DFT results

When Co₃Pt₂Ni₂ (I4/mmm) is calculated with DFT-PBE, the magnetic moment is 1.02 μ_B/atom.

We ran DFT-r2SCAN on MnGeO₃ ilmenite (-3.6% uniaxial strain along [0001]) and found that its magnetic moment is 0.00 μ_B/atom.